Calculated properties

UCdBa2S5 (Cmc21, No. 36) by r2SCAN+rVV10 shifted to the HSE06 gap -> refractive index at 589 nm (along a) 2.67, refractive index at 589 nm (along b) 2.40, refractive index at 589 nm (along c) 2.35